{"compound": "TiMnIr6", "space_group": "P-6m2, #187", "method": "PBEsol", "softest optical mode frequency at q = 0 (negative if unstable) [cm^-1]": 91.02}
{"compound": "CoReAs2", "space_group": "P63/mmc, #194", "method": "PBEsol", "softest optical mode frequency at q = 0 (negative if unstable) [cm^-1]": 84.84}
{"compound": "Al6MoO12", "space_group": "R-3, #148", "method": "PBEsol", "softest optical mode frequency at q = 0 (negative if unstable) [cm^-1]": 197.8, "average high-frequency dielectric constant": 4.731, "long-wavelength refractive index n∞ averaged over polarisation directions": 2.175, "birefringence (ne − no)": -0.040}
{"compound": "BeZn4S3Se2", "space_group": "I-4m2, #119", "method": "PBEsol", "softest optical mode frequency at q = 0 (negative if unstable) [cm^-1]": 62.25}
{"compound": "Li2MgSiS2Te2", "space_group": "C2, #5", "method": "PBEsol", "softest optical mode frequency at q = 0 (negative if unstable) [cm^-1]": 59.13}
{"compound": "GeSn3O8", "space_group": "P2/m, #10", "method": "PBEsol", "softest optical mode frequency at q = 0 (negative if unstable) [cm^-1]": 108.4}
{"compound": "GaAl3P4", "space_group": "Pmm2, #25", "system": "+1.5% biaxial strain in the (100) plane", "method": "PBEsol", "softest optical mode frequency at q = 0 (negative if unstable) [cm^-1]": 100.4, "average high-frequency dielectric constant": 8.963, "long-wavelength refractive index n∞ averaged over polarisation directions": 2.994}
{"compound": "LaFe", "space_group": "Cmcm, #63", "method": "MACE-MPA-0 (machine-learned potential)", "softest optical mode frequency at q = 0 (negative if unstable) [cm^-1]": 48.59}